Simulation summary

According to PBE0, Ge replacing Si in SnHfSi₂O₇ (C2, No. 5) (25% Ge doping) (remark: doubtful: the cells may differ in a second way, such as a distortion that only some of them made, so their differences needn't come from the stated change) has a calculated widest band gap in the vicinity of the Fermi level of 4.877 eV and a calculated gap between the highest occupied and lowest unoccupied levels of 4.877 eV.
At the r2SCAN+SOC level, NbMo₅(010) surface (C2/m, No. 12) (film thickness 6.7 Å) shows an electron work function of 4.7 eV.